Computed values

Calculations on ordered Sc$_{0.5}$In$_{0.5}$N (R$\bar{3}$m) (uniaxial [0001] strain of -3%) with optB88-vdW yield an energy relative to the unstrained cell of 10.55 meV/atom and a uniaxial stress, positive in tension of -9.021 GPa.